| formula | system | method | mean Li–N distance (defect Li to 4 N neighbours) [Å] |
|---|---|---|---|
| GaN | pair made of a Li-for-Ga substitution and a Sn-for-Ga substitution, charge -1, Cs symmetry | RPBE at r2SCAN's lattice | 1.989 |